First-principles data

Ga2AlBP4 [Pm]
functional: PET-MAD-S 1.6 (machine-learned potential)
formation energy from the elements: -0.40 eV/atom

Co-Pt-Pd-Ni compound Co₃PtPd₈Ni₄ [R3m]
functional: EAM (force field)
bulk modulus B0: 184 GPa

(001)-oriented Al₂Ga₂GeO₈ surface [C2/m], d_slab = 15.2 Å
functional: SevenNet-l3i5 (machine-learned potential)
surface formation energy: 1.21 J m⁻²

hafnium tantalum carbide (HfTaC₂) [R-3m]
functional: DFT (PBE)
average DOS within approximately ±0.2 eV of the Fermi level: 0.272 states/eV per atom
mean Fermi velocity ⟨vF⟩: 7.582 10⁵ m/s

ordered Hf₀.₅Zr₀.₅N [P-6m2]
functional: DFT (PBE)
remark: doubtful
mean Fermi velocity ⟨vF⟩: 4.777 10⁵ m/s

lead tin telluride (PbSnTe₂) [P4/mmm], (110)-oriented surface, d_slab = 9.6 Å
functional: CHGNet 0.3.0 (machine-learned potential)
surface formation energy: 0.07 J m⁻²

ZrAsBr [P3m1], ultrathin sheet, thickness of 3 layers
functional: HSE06@PBE
remark: doubtful: differences from other cells or methods may come from unequal k-meshes, smearings or other settings
computed band gap: 0.89 eV

(11-20)-oriented wurtzite CuCl surface, d_slab = 7.4 Å
functional: HSE06 hybrid DFT
ionization energy: 6.52 eV